Simulation summary

B<sub>2</sub>PN (space group Amm2)
functional: r2SCAN+rVV10
mixing energy relative to BN and BP in the Fmm2 structure: 422.8 meV atom⁻¹